Computed values

cubic KIF6 [Fm-3m] by PBE0 -> calculated least direct gap 6.28 eV, density 2.30 g/cm³
Cr2SbO6 [P42/mnm] by DFT-PBE -> volume 10.6 Å³/atom
trigonal Al4Ga2O9 [P-3c1] by DFT-r2SCAN -> net moment 0.00 μB/atom
Ba3MgSi2O8 [P-3m1] by DFT-HSE06 -> volume 14.2 Å³/atom
tetragonal GaCo4Ca2Si3 [P4mm] by DFT-r2SCAN -> energy of formation -0.46 eV/atom
hexagonal Al3PdNi2Sc3 [P-62m] by DFT-r2SCAN -> shear modulus 38 GPa, Young's modulus 103 GPa
monoclinic MnLiPO4 [Pc] by r²SCAN+U -> density 2.94 g/cm³; vs measured: MnLiPO4 (lithiophilite, Pnma): density = 3.34 g/cm³ (specific gravity)
hexagonal CaSHBr [P63mc] by G0W0 with the Bethe-Salpeter equation (from r²SCAN) -> calculated optical gap by G0W0 and the Bethe-Salpeter equation 5.73 eV, energy of the lowest direct exciton by G0W0 and the Bethe-Salpeter equation 5.73 eV
monoclinic AgCsF4 [C2/m] by DFT-r2SCAN -> volume 18.4 Å³/atom
LiEu2Cd [I4/mmm] by DFT-r2SCAN -> net moment 0.00 μB/atom
tetragonal Cu2Ir13Hf5 [P4/mmm] by DFT-PBE -> volume 15.5 Å³/atom
orthorhombic MnSr2LiN4 [Cmc21] by DFT-r2SCAN -> calculated least direct gap 0.97 eV
orthorhombic CuGd2RbSe4 [Cmcm] by DFT-r2SCAN -> net moment 0.00 μB/atom
monoclinic MgTeO4 [P2/c] by AFQMC on cohesion (against r²SCAN) -> correction by AFQMC to the cohesive energy -0.05 eV per atom
orthorhombic CoKRbO3 [Ama2] by r²SCAN+U -> volume 18.9 Å³/atom
AgZnAs [F-43m] by DFT-HSE06 -> calculated band gap 0.00 eV
orthorhombic ZnSiN2 [Pna21] by DFT-r2SCAN -> volume 10.3 Å³/atom
triclinic TlSbSe2 [P-1] by r²SCAN+rVV10 -> bulk modulus 26 GPa
cubic Lu2CaO4 [Fd-3m], gap: HSE06, wavelength: 589, thickness: 500 by r²SCAN with independent particles and HSE06's gap, at long wavelengths -> long-wave refractive index by independent particles 1.86, long-wave birefringence by independent particles 0.000
rhombohedral YLiSe2 [R-3m] by r²SCANh -> energy of formation -2.01 eV/atom
B2 HfCo [Pm-3m] by DFT-PBE -> largest atomic moment 1.06 μB, magnetisation 0.34 T, size of the spin polarisation at Fermi level 29 %, lead of parallel spins over the best other order 27 meV per magnetic atom
CsAgBrCl2 [I4/mmm] by r²SCAN+rVV10 -> density 4.63 g/cm³, energy above competing phases 8 meV/atom, cohesive energy 2.91 eV/atom, states at Fermi level 0.23 per eV per atom
Li2LaTe2 [I4/mmm] by DFT-PBE -> net moment 0.00 μB/atom
triclinic PbCuO4H4 [P1] by DFT-r2SCAN -> density 5.14 g/cm³, energy above competing phases 49 meV/atom, cohesive energy 3.72 eV/atom